When Gd-doped orthorhombic Pbcn HfO2 with 6.25% of cation sites doped and charge-compensating O vacancies on 1.56% of O sites (stress-free, Hf30Gd2O63 SQS supercell, one configuration) is calculated with r2SCAN+rVV10, the effective coordination number of Gd is 5.7, the mean bond length of Gd is 2.276 Å, the effective coordination number of Hf is 5.7, the mean bond length of Hf is 2.078 Å, the effective coordination number of O is 2.9 and the mean bond length of O is 2.085 Å.
We ran transition-state theory on ωB97M-V//r2SCAN+rVV10 on the reaction O-H* + HfCl4 → O-HfCl3* + HCl at a full inhibitor layer of acetic acid (bound by AcOH + OH* → C2H3O2* + H2O; 5.4 per nm²), less one molecule per cell, on amorphous Al2O3 with 7.2 OH/nm² (A = 1.11 nm², P = 10 Pa) (remark: not checked against measurements; one patch of a glass that a learned potential made; the reference layer relaxed to a lower form; the slab has a lower form; with estimated vibrations) and found that its log10 of the net rate per site in s⁻¹, ignoring competing reactions (150 °C) is -10.0, its log10 of the net rate per site in s⁻¹, ignoring competing reactions (250 °C) is -5.6 and its log10 of the net rate per site in s⁻¹, ignoring competing reactions (350 °C) is -2.6.
We ran optB88-vdW//rev-vdW-DF2 on NH2 adsorbed on Mo(110) precovered with 1.7 (CH3)3CN per nm² (1.75 nm² cell) (remark: the same calculation in rev-vdW-DF2 missed its lab check on clean surfaces; the clean surface's cell may differ in width) and found that its change in adsorption energy from the clean surface (positive if weaker) is -0.01 eV.
When a Si atom occupying an Al lattice site in ZrAl3 (I4/mmm, tetragonal) (Wyckoff position 4e (Al), D0_23 phase) is calculated with DFT-r2SCAN (remark: not checked against measurements), the formation energy relative to that of Si's most stable site (extreme Al-rich limit, where a native defect costs no energy) is 0.00 eV, the formation energy relative to that of Si's most stable site (extreme Zr-rich limit, where a native defect costs no energy) is 0.00 eV and the formation energy relative to that of Si's most stable site (chemical potentials midway between their two extremes) is 0.00 eV.
When the gas-phase EI fragmentation pathway GeF2(NH2)2 + e⁻ → GeF(NH2)2 + F⁺ + 2e⁻ is calculated with ωB97M-V//ωB97X-D3(BJ) (remark: not checked against measurements), the thermochemical threshold energy at 0 K is 22.97 eV.
We ran LAK on r2SCAN geometries on an H atom (neighbours Zn at 1.71 Å (which has 3 O), Zn at 1.73 Å (3 O); nearest O at 2.71 and 2.90 Å) at an O vacancy holding two H (charge +2; as one H on metal and a hydroxyl; the missing O was bonded to 1 In, 1 Ga and 2 Zn; nearest metals Zn at 1.8 Å, Zn at 2.0 Å, Ga at 2.2 Å, In at 2.9 Å and Zn at 3.3 Å) in amorphous indium gallium zinc oxide with an atomic ratio of In:Ga:Zn = 2:1:2 (remark: such values missed their lab check, which had only other elements; a learned potential made the glass) and found that its quadrupole coupling C_Q of ²H is -0.040 MHz and its field-gradient asymmetry η is 0.88.
We ran r2SCAN+rVV10 on the reaction O-H* + HfCp(NMe2)3 → O-Hf(C5H5)(NMe2)2* + HNMe2 (HfCp(NMe2)3 = (cyclopentadienyl)tris(dimethylamido)hafnium) at a full inhibitor layer of pyrrole (bound by pyrrole + OH* → C4H4N* + H2O; 3.3 per nm²) on amorphous HfO2 with 6.7 OH/nm² (1.19 nm² periodic slab model) (remark: one patch of a glass that a learned potential made) and found that its Bader charge of the reacting O atom at the transition state is -1.24 e, its Bader charge of the reacting H atom at the transition state is 0.56 e, its Bader charge of the reacting Hf atom at the transition state is 2.37 e and its Bader charge of the reacting N atom at the transition state is -1.24 e.
When a single Cu adatom on α-cristobalite SiO2(101) with 4.9 single silanols per nm² (without surface reaction) is calculated with DFT-PBEsol (remark: the same calculation in r2SCAN+rVV10 missed its lab check), the binding energy against the free atom (positive if bound) is 0.60 eV.
We ran DFT-r2SCAN on interstitial Na in ferroelectric LiTaO3 (R3c) and found that its distance from the Na atom to its nearest neighbour, O (charge 0) is 2.08 Å.
When SnPtCa (Pnma, orthorhombic) (geometry optimized at the r²SCAN level, axis convention b < a < c) is calculated with r2SCAN with spin–orbit coupling + Boltzmann transport with a constant relaxation time (remark: the same calculation in r2SCAN missed its lab check on Hall coefficients for a constant mean free path; the mean Hall coefficient's sign depends on the scattering that is assumed), the ordinary weak-field Hall coefficient at 295 K (negative if electron-like) (field along a) is 4.79 ×10⁻¹⁰ m³/C, the ordinary weak-field Hall coefficient at 295 K (negative if electron-like) (field along b) is -4.05 ×10⁻¹⁰ m³/C, the ordinary weak-field Hall coefficient at 295 K (negative if electron-like) (field along c) is -1.29 ×10⁻¹⁰ m³/C and the ordinary weak-field Hall coefficient at 295 K (negative if electron-like) (averaged over directions) is -0.181 ×10⁻¹⁰ m³/C.
When the reaction BOCl2(g) + e⁻ → BCl2⁻(g) + O(g) is calculated with ωB97M-V//ωB97X-D3(BJ) (remark: not checked against measurements), the thermochemical threshold energy at 0 K is 4.49 eV.
When N2O on β-Si3N4(0001) with 6.0 F and 6.0 NH per nm² (adsorbed as the whole molecule, 0.67 per square nanometre) is calculated with ωB97M-V//r2SCAN+rVV10 (remark: not checked against measurements), the adsorption energy (negative if bound) is -0.26 eV.
We ran HSE06 on r2SCAN geometries on a Zn atom (neighbours O at 1.92, 1.97 and 2.02 Å; nearest metal Zn at 2.79 Å; 2.13 Å from the defect) at an O vacancy (charge +1; the missing O was bonded to 1 In, 1 Ga and 2 Zn; nearest metals Ga at 1.8 Å, Zn at 2.1 Å, In at 2.3 Å, Zn at 2.7 Å and Ga at 3.5 Å) in a-InGaZnO4 obtained at a quenching rate of 270 K ps⁻¹ (remark: not checked against measurements; a learned potential made the glass; it may ionize in a larger cell; the isotropic part lacks core polarization; this form is never the stable one in HSE06) and found that its isotropic ⁶⁷Zn hyperfine coupling is 138 MHz, its principal ⁶⁷Zn hyperfine value (smallest in size) is 131 MHz, its principal ⁶⁷Zn hyperfine value (middle in size) is 133 MHz and its principal ⁶⁷Zn hyperfine value (largest in size) is 151 MHz.
When gaseous IrCp(CO)(py) (py: pyridine) is calculated with ωB97M-V//PBE0-D3(BJ), the ground-state spin multiplicity is 1.
We ran CCSD(T)//PBE0-D3(BJ) on the gas-phase reaction Zr(OMe)4 → ZrH(OMe)3 + HCHO (remark: not checked against measurements; the saddle lies below the separated products) and found that its activation enthalpy at 298 K (one step) is 229.9 kJ/mol.
We ran rev-vdW-DF2//r2SCAN+rVV10 on the reaction CF3COOH → O2CCF3* + H* on bare Cu(111) (0.88 nm² cell) (remark: r2SCAN+rVV10 missed its lab check on barriers) and found that its activation barrier (from the adsorbed state) is 0.53 eV and its transition-state energy (relative to the separated reactants) is 0.13 eV.
When an O atom (bonded to 3 Ga at 1.81 to 1.91 Å) in Ga2O3 in the amorphous phase (melt-quench model no. 3, without defects) is calculated with DFT-r2SCAN (remark: such values missed their lab check; a learned potential made the glass), the quadrupole coupling C_Q of ¹⁷O is 5.95 MHz and the field-gradient asymmetry η is 0.51.
When breakdown of CC(O)O already adsorbed on ruthenium (10-15) into CO2* and adsorbed C is calculated with harmonic transition-state theory on RPBE//rev-vdW-DF2, the log10 of the forward rate constant in s⁻¹ (200 °C) is 3.6, the log10 of the forward rate constant in s⁻¹ (300 °C) is 5.4, the log10 of the forward rate constant in s⁻¹ (400 °C) is 6.7 and the log10 of the backward rate constant in s⁻¹ (300 °C, per site at unit coverages) is 6.4.
When N on O's site in amorphous In-Ga-Zn oxide (In:Ga:Zn = 1:3:2) (at an O site originally bonded to Ga at 1.84 Å, Zn at 1.89 Å, In at 2.16 Å, Fermi level at the conduction band minimum, against ½N2 and ½O2) is calculated with DFT-r2SCAN (remark: a learned potential made the glass; not checked against measurements, and a related check on crystals missed; one site in one model; may include the glass's own relaxation), the formation energy (charge +1) is 5.66 eV and the formation energy (charge -1) is 3.92 eV.
When an O vacancy (charge +2; 2.0 Å into the amorphous SiO2 from the interface at the Si face (0001) of 4H-SiC; nearest its centre are O at 1.6 Å, Si at 1.9 Å and C at 2.2 Å) in a stack of 4H-SiC with a nitrided SiO2 dielectric on its polar faces is calculated with PBEsol on HSE06 geometries (remark: atoms' shifts narrowly missed their lab check; one small model of the interface; atoms move off their sites), the initial-state N 1s binding-energy shift caused by the defect (one atom 2.9 Å from the defect's centre) is 0.99 eV, the initial-state O 1s binding-energy shift caused by the defect (one atom 3.0 Å from the defect's centre) is 1.12 eV, the initial-state Si 2p binding-energy shift caused by the defect (one atom 3.0 Å from the defect's centre) is 1.16 eV, the initial-state N 1s binding-energy shift caused by the defect (one atom 3.2 Å from the defect's centre) is 0.04 eV, the initial-state O 1s binding-energy shift caused by the defect (one atom 3.3 Å from the defect's centre) is 0.49 eV and the initial-state O 1s binding-energy shift caused by the defect (one atom 3.4 Å from the defect's centre) is 1.28 eV.
We ran PBEsol on r2SCAN+rVV10 geometries on rutile-phase TiO2 containing 2 Al in place of Ti and 1 vacant O site per 16 formula units (lowest arrangement found, (101) film at 0% biaxial strain, space group Fmm2, the ideal rutile cell's axes) (remark: not checked against measurements; functionals give different space groups; for one orientation of the dopants) and found that its mean Born effective charge of O along a is -2.73 e, its mean Born effective charge of O along b is -2.73 e and its mean Born effective charge of O along c is -3.44 e.
When the reaction Si-O + HF → Si-F + H-O of one molecule with one Si-O bond in Si2N2O glass (r(Si–O) = 1.68 Å, θ(Si–O–Si) = 89°, one bond selected for low E_product, attacked Si CN = 3 (O) + 1 (N), leaving O CN = 2 (Si)) is calculated with rev-vdW-DF2 on r2SCAN+rVV10 geometries (remark: the same calculation in r2SCAN+rVV10 missed its lab check on reaction energies; a learned potential made the glass; other bonds change too; the molecule splits at another bond first), the reaction energy (from the free gas and the empty glass, negative if favourable) is -1.10 eV.
We ran PBEsol at r2SCAN's lattice on N on Si's site next to interstitial N in diamond cubic Si (Fd-3m) (charge 0, C2 symmetry, local vibrational mode: the 3rd highest of 4, shared by the defect's N and N) and found that its harmonic wavenumber (64-site cell, one k-point) is 717 cm-1.
We ran ωB97M-V//ωB97X-D3(BJ) on the gas-phase dissociation GeMe2(OH)2⁺ → GeMe(OH)2⁺ + CH3 (remark: not checked against measurements) and found that its dissociation energy at 0 K is 0.77 eV.
When an O atom (bonded to 1 In and 4 Zn at 2.00 to 2.22 Å) in amorphous In-Zn oxide (In:Zn = 1:3) (defect-free, quenched sample 2) is calculated with r2SCAN with semicore states (remark: such values missed their lab check; a learned potential made the glass), the quadrupole coupling C_Q of ¹⁷O is 0.67 MHz.
When the gas-phase reaction Rh(allyl)(cod) + H2 → RhH(cod) + propene (cod: 1,5-cyclooctadiene) is calculated with PBE0-D3(BJ) (remark: not checked against measurements), the reaction enthalpy at 298 K is 105.3 kJ/mol and the reaction entropy at 298 K and 1 bar is 71 J/(mol K).
We ran B3LYP-D4/C-PCM on Si–N bond scission by aqueous HF/H3PO4 in the SiN_x model cluster Si(NH2)3-NHSiH3 (associative reaction path, 1 M etchant as a preformed complex, 3 added explicit waters) (remark: this method missed its lab check; probably overstates the barrier, as another protonated group would leave first; ωB97M-V's Si-N barriers are far below those from measured etch rates) and found that its Gibbs energy rise at 25 °C (between the two points that set ωB97M-V's barrier) is 88.0 kJ/mol.
When the gas-phase ion-pair formation e⁻ + Hf(NH2)2(NMe2) → Hf(NH2)(NMe2)⁺ + NH2⁻ + e⁻ is calculated with PBE0-D3(BJ)//ωB97X-D3(BJ) (remark: not checked against measurements), the thermochemical threshold energy at 0 K is 9.68 eV.
When the capture of a free electron by vapor-phase Ni(C2H4)(CO) with dissociation to Ni(C2H4)⁻ + CO is calculated with B2GP-PLYP-D3(BJ)//ωB97X-D3(BJ) (remark: not checked against measurements), the thermochemical threshold energy at 0 K is 2.64 eV.
When wurtzite AlN with Zn on 16.7% of the cation sites and Zr on 16.7% of the cation sites ((0001) film at 0% biaxial strain, one quasi-random Al32Zn8Zr8N48 cell) is calculated with DFT-PBEsol (remark: not checked against measurements), the lattice constant a is 3.225 Å and the lattice constant c is 5.055 Å.
We ran RPBE//rev-vdW-DF2 on the Co(C2H5)Cl* + H* → CoCl* + C2H6* step on the (0001) surface of Co (remark: the saddle is only one stage's, and another may be higher; DFT didn't follow the whole path) and found that its activation barrier from the separately adsorbed reactants is 0.49 eV.
When the H–Be complex (H_i–Be_Ga) in GaAs (charge 0, C3v symmetry, atom: the defect's H, with 1 As and 1 Be as neighbours) is calculated with DFT-r2SCAN, the bond angle As-H-Be is 179 degrees.